Q: What does MS-PBEl give for the (001) surface plane of W6Mo intermetallic (I4/mmm) (thickness t = 11.0 Å) (remark: doubtful: it includes the strain energy of another functional's geometry)?
A: The surface energy per unit area is 4.26 J/m2.